formula, space group, case, functional, remark, result
Cd1 Hg1 S3 Zn1, Cm, "Se_{S} (next to 3 Cd and 1 Hg), substituted fraction x = 1/18", DFT-PBEsol, -, computed largest E_g near the Fermi energy 0.600 eV; computed HOMO-LUMO gap 0.600 eV
Sb1 Se4 Ta1, Cm, "nanosheet, number of layers: 2", DFT (LDA), -, cleavage energy 0.35 J/m^2
Al4AsP3, P-43m, -, rSCAN, -, directional harmonic mean hole mass ⟨1/m_h*⟩⁻¹ 0.328 m_e
Ga2 In1 P3, P3m1, "(112̄0)-oriented surface, 7.9-Å-thick slab", PBE+D3(BJ), -, electron affinity (EA) 3.87 eV
Co1 Rh1, P6̄m2, "(112̄0)-oriented surface, 8.0-Å-thick slab", RPBE, -, N(E) within ~0.2 eV of E_F 1.327 states/eV per atom; near-E_F spin polarization -33.99 %; maximum site-projected spin moment 2.091 Bohr magnetons
Mo1 Pt1, -, "(100)-oriented slab, approximately 11 Å in thickness, {0001}-oriented in the parent hexagonal frame, rhenium in place of the outermost molybdenum", DFT-PBE, -, work function Φ 5.35 eV
1T'-TaTe₂, C2/m, -, r2SCAN+D3(BJ), -, E_form -0.42 eV atom⁻¹
Ge1 Sb2 Te4, R3̄m, "(0001)-oriented surface, 12.9-Å-thick slab", DFT-PBEsol, doubtful, computed band gap 0.27 eV